* Hf2SeS3 (Cm): PET-MAD-S 1.6+D3(BJ) (machine-learned potential) E_f -1.8 eV/atom
* body-centered cubic Au, (001) face, 14.9 Å thick film: PBE work function Φ 4.9 eV; vs measured: Au (fcc, Fm-3m): work function = 5.47 eV (single crystal, (001) face)